Relaxed structures from a DFT study of a free-standing (100) film of 6 cation layers cut from non-polar orthorhombic (Pbcn) ZrO2; indexed on a 5.0 × 5.6 × 5.2 Å cell, bare

They can include metastable forms, forms that only their symmetry keeps from distorting, and reference structures, such as a clean host or a free molecule. Many lattices were held, and may come from another functional. Learned potentials proposed many of the starting structures, and made any amorphous part.

A film (24 O and 12 Zr atoms), relaxed in r2SCAN+rVV10:
36
Lattice="5.183 0 0 0 5.615 0 0 0 28.5" pbc="T T F"
O 0.31 0.126 7.02
O 2.903 5.073 7.014
Zr 3.984 0.764 8.076
Zr 1.397 4.428 8.068
O 0.039 2.451 8.926
O 2.631 2.733 8.906
O 5.093 5.275 9.45
O 2.499 5.523 9.444
Zr 1.334 1.479 10.314
Zr 3.934 3.687 10.291
O 3.136 1.978 11.354
O 0.533 3.204 11.379
O 0.607 0.474 11.913
O 3.195 4.741 11.881
Zr 3.974 0.87 12.908
Zr 1.448 4.287 12.891
O 4.975 4.818 13.983
O 2.388 0.224 14.113
O 2.431 2.955 14.159
O 4.92 1.887 14.387
Zr 3.987 3.749 15.342
Zr 1.421 1.452 15.489
O 0.564 3.281 16.229
O 3.131 5.057 16.63
O 2.866 2.381 16.862
O 0.508 0.294 16.983
Zr 1.625 4.113 17.833
Zr 4.075 1.082 17.985
O 0.024 2.76 18.626
O 2.443 0.182 18.883
O 2.179 3.466 19.792
O 4.705 0.591 19.931
Zr 0.651 2.263 20.557
Zr 3.166 5.092 20.705
O 4.629 3.592 21.343
O 1.986 0.838 21.486

A film (24 O and 12 Zr atoms), relaxed in r2SCAN+rVV10:
36
Lattice="5.183 0 0 0 5.615 0 0 0 28.1" pbc="T T F"
O 0.087 0.337 6.995
O 2.678 5.309 6.995
Zr 3.768 0.998 8.048
Zr 1.177 4.647 8.048
O 5.017 2.698 8.862
O 2.425 2.949 8.862
O 2.301 0.11 9.434
O 4.893 5.536 9.434
Zr 1.127 1.71 10.257
Zr 3.719 3.936 10.257
O 2.997 2.168 11.263
O 0.405 3.479 11.263
O 0.447 0.704 11.903
O 3.039 4.943 11.903
Zr 3.787 1.159 12.879
Zr 1.195 4.487 12.879
O 4.956 2.545 13.934
O 2.365 3.102 13.934
O 2.366 0.294 14.165
O 4.957 5.352 14.164
Zr 1.195 1.68 15.219
Zr 3.786 3.967 15.22
O 3.038 2.136 16.197
O 0.446 3.512 16.196
O 0.404 0.672 16.835
O 2.996 4.976 16.835
Zr 3.718 1.13 17.842
Zr 1.127 4.519 17.841
O 4.893 2.729 18.666
O 2.301 2.92 18.666
O 2.424 0.144 19.236
O 5.016 5.505 19.236
Zr 1.178 1.842 20.052
Zr 3.769 3.807 20.052
O 2.679 2.503 21.105
O 0.088 3.147 21.105
